{"compound": "amorphous mixed oxide of indium, gallium and zinc in the atomic proportions 5:1:3", "system": "O atom (bonded to 2 In and 2 Zn; 3.28 Å from the defect) at interstitial H (charge -1; as a hydroxyl; nearest metals Zn at 2.5 Å, Zn at 2.6 Å, Zn at 2.6 Å, In at 2.9 Å and In at 2.9 Å)", "method": "HSE06 on r2SCAN geometries", "remark": "such values missed their lab check; a learned potential made the glass; metals trap two of the electrons, and in HSE06 such forms are almost never as stable as charge +1; includes a lasting rearrangement of the glass; the sign means little, as η is near 1", "oxygen-17 quadrupolar coupling C_Q [MHz]": -1.99}